Computed values

Formula; Symmetry; Method; Computed energy band gap [eV]
tetragonal ordered MnSe₀.₅S₀.₅; I4̄2d, no. 122; r2SCAN+rVV10; 2.05
monoclinic C₅H₄OS₂; P2₁, no. 4; r2SCAN+D4; 2.49
monoclinic KMgVO₄; Cc, no. 9; HSE06; 5.51
Cs2Ca(O2)2; I41/amd; HSE06; 2.58
orthorhombic IrO(OH); Pmn2₁, no. 31; r2SCAN+U; 1.77
orthorhombic BaSiO₃; Pnma, no. 62; HSE06; 5.81
glaserite-type K₃LuV₂O₈; -; HSE06; 4.99
orthorhombic Ag₃SrNb₃O₁₀; Fmm2, no. 42; PBE; 1.10
CsAsF6; R-3m; DD-r2SCANH with spin-orbit coupling; 12.63
orthorhombic YAuSe₂; Pnnm, no. 58; HSE06; 1.77
cubic Ti₂FeBe; Fm3̄m, no. 225; PBE; 0.00
hexagonal Hf₅CoBi₃; P6₃/mcm, no. 193; r2SCAN; 0.00
orthorhombic Na₂PtS₂; Cmc2₁, no. 36; HSE06; 2.26
triclinic Li₆ReO₆; P1̄, no. 2; r2SCAN; 0.29
tetragonal KCuZn₂S₃; P4₂/mmc, no. 131; HSE06; 1.71
orthorhombic CsBeF₃; Cmc2₁, no. 36; r2SCAN0; 10.14